Calculated properties

Compound, Symmetry, System, Method, Result
Pb2CdAg5, Pmm2, -, r2SCAN, density of states within about 0.2 eV of the Fermi level 0.262 states/eV per atom
SnInPt, F-43m, +1.2% uniaxial strain parallel to [001], r2SCAN, density of states within about 0.2 eV of the Fermi level 0.305 states/eV per atom; mean Fermi velocity 10.96 10⁵ m/s
Co2NiPbO4, P2/m, -, PBEsol, density of states within about 0.2 eV of the Fermi level 0.367 states/eV per atom
nickeline (NiAs), P63/mmc, -, PBEsol, density of states within about 0.2 eV of the Fermi level 0.560 states/eV per atom; mean Fermi velocity 5.461 10⁵ m/s